Computed values

NpSi (No. 11) (+4.5% biaxial strain in the (100) plane, other dimensions held) was studied in MS-B86bl, where its near-Fermi-level density of states (DOS, window half-width ≈ 0.4 eV) equals 2.271 states/eV per atom and its maximum local spin moment equals 3.961 Bohr magnetons.
Within HSE06, SnCdTeSe (No. 123) (at 1 GPa) is found to have a theoretical band gap of 0.0 eV.
Within HSE06, langasite-type La<sub>3</sub>Ga<sub>5</sub>SnO<sub>14</sub> (-2% biaxial strain in the (0001) plane) is found to have a lattice strain Δd/d<sub>0</sub> of the (0001) planes of 1.502 %.
Within BEEF-vdW, AlTe (aluminum monotelluride) (No. 225) is found to have a bulk modulus B of 48 GPa.
Zr<sub>4</sub>Nb<sub>5</sub> (No. 164) (on the lattice of Ta4Nb5) was studied in r2SCAN+SOC, where its near-Fermi-level density of states (DOS, window half-width ≈ 0.2 eV) equals 1.618 states/eV per atom.
Within r2SCAN, In<sub>6</sub>WO<sub>12</sub> (No. 148) (-1.5% biaxial strain in the (11-20) plane) is found to have a theoretical band gap of 2.8 eV.
Ca2CuWO6 (C2/m) was studied in PBEsol, where its atomic volume equals 12 Å3/atom.
PbGeTeO<sub>6</sub> (No. 188) was studied in mBEEF, where its reciprocal of the direction-averaged inverse hole effective mass equals 0.730 m0.
WOBr<sub>4</sub> (tungsten oxytetrabromide) (No. 79) (-2.25% biaxial strain in the (001) plane, other dimensions held) was studied in rev-vdW-DF2, where its reciprocal of the direction-averaged inverse hole effective mass equals 0.598 m0, its E<sub>strained</sub> − E<sub>unstrained</sub> equals 3.324 meV/atom and its mean in-plane stress σ<sub>∥</sub> (positive = tensile) equals -0.882 GPa.
TaSi<sub>4</sub>C<sub>5</sub> (No. 156) was studied in PBEsol, where its E<sub>f</sub> equals -0.1 eV atom⁻¹.
Within HSE06, TaTi2 (Fd-3m) is found to have a theoretical band gap of 0.0 eV.
Ba3FeSb2O6 (P-3m1) was studied in PBEsol, where its atomic volume equals 17 Å3/atom.
Within rVV10, Pd3Nb2S8 (P-3m1) is found to have an atomic volume of 25 Å3/atom.
Sb2STe2 (P2/m) (+2% uniaxial strain along [010]) was studied in HLE17, where its theoretical minimum direct energy gap equals 0.527 eV.
Within r2SCANh, AuAsS4 (C2/c) is found to have a theoretical minimum direct energy gap of 1.698 eV.
Within Stillinger-Weber (force field), Cd5HgS3Te3 (Cm) (+1.6% biaxial strain in the (001) plane) is found to have an atomic volume of 30 Å3/atom.